Simulation summary

We ran PBE on NbTi2C2Si in P-6m2, #187 (remark: doubtful: the average over energy may be far from the value at the Fermi level itself, and can even change the other way) and found that its N(E) within ~0.4 eV of E_F is 0.380 states/eV per atom.